1. trigonal ordered Ge₀.₅SiSn₀.₅C in P3m1, #156, point defect V_C× (next to 1 Si), 24-atom simulation cell: PBEsol mean density of states in a window of roughly ±0.4 eV centred on EF 0.256 states/eV per atom
2. hexagonal ordered Ta₀.₅Nb₀.₅C(112̄0) in P6̄m2, #187, 4.5 Å thick layer: PBEsol surface energy σ 2.8 J/m2
3. Al4C2Si in R-3m, (11-20) surface, 7.1 Å film: r2SCAN calculated band gap Eg 0.5 eV
4. tetragonal GaSn in I4̄m2, #119, point defect Al_Sn, substituted fraction x = 1/16: PET-OMAD-S (machine-learned potential) substitutional energy 0.3 eV
5. rhombohedral Pb₃CdTe₄(112̄0) in R3̄m, #166, 9.0 Å thick layer: PBEsol nearest-neighbor distance averaged over all atoms 2.956 Å, extent of the slab's atomic coordinates along the surface normal 7.426 Å, minimum nearest-neighbour distance 2.810 Å
6. trigonal In₂GaSb₃ in P3m1, #156: PBEsol Voigt–Reuss–Hill shear modulus 22.68 GPa, E_Hill 58.26 GPa, elastic modulus C11 78.11 GPa, elastic modulus C12 29.55 GPa, elastic modulus C13 25.77 GPa, elastic modulus C33 86.50 GPa
7. trigonal ordered Ga₀.₅Al₀.₅P₀.₅Sb₀.₅(112̄0) in P3m1, #156, 4.1 Å thick layer: PBE conduction band minimum below the vacuum level 3.7 eV
8. beta-RuP₄(001), 18.5 Å thick layer: LDA VBM depth below vacuum 5.3 eV
9. hexagonal TaNb₂N₃ in P6̄m2, #187, point defect V_Ta×, 24-atom simulation cell: PBE average displacement of first-nearest-neighbor atoms away from the defect site 0.084 Å, maximum host-atom displacement 0.113 Å
10. tetragonal ordered Hf₀.₅Ti₀.₅O₂ in I4̄m2, #119, point defect N_O (next to 1 Hf and 2 Ti), substituted fraction x = 1/20: PBE calculated largest Eg near the Fermi energy 1.027 eV, calculated highest occupied to lowest unoccupied eigenvalue gap 1.027 eV [experimental value: Hf0.5Ti0.5O2 (orthorhombic, Pbcn): optical gap 3.42 eV (film, annealed, indirect allowed transition, XPS Hf:Ti 0.38:0.62, optical absorption)]
11. trigonal TiSnTe₄ in P3m1, #156, point defect Ga_Sn, substituted fraction x = 1/4: PBE+D3(BJ) lattice parameter along the a axis 3.886 Å, c 12.81 Å, avg. dopant–NN distance (6 neighbors) 2.800 Å, lattice volume change on a per-atom basis -1.881 %
12. Sb₂Se₂Te, two-dimensional crystal, in-plane strain εxx = εyy = +1.5%: HSEsol (remark: doubtful) VBM depth below vacuum 5.6 eV
13. Sb2S3 in R-3m: HSEsol calculated smallest direct gap 0.488 eV [experimental value: Sb2S3 (Pnma): smallest direct gap 1.72 eV (single crystal, direct, optical absorption)]
14. AgNO2 in Imm2, sheet, 1 layer: rVV10 cleavage energy 0.6 J/m2
15. Pd2GeSi in P21/m: MACE-MPA-0 (machine-learned potential) volume 16 Å³ per atom
16. dolomite CaMgC₂O₆ in R3̄, #148, point defect V_C×, 40-atom simulation cell: r2SCAN total magnetization of the cell 2 μB, maximum local spin moment 0.575 μB